Calculations on the Va_Ru⁰ defect in Y-Ru-In compound YRuIn5 in P4/mmm (28-atom cell) with r2SCAN meta-GGA yield an average outward displacement of the defect's nearest neighbors of -0.042 Å and a greatest distance moved by any host atom of 0.043 Å.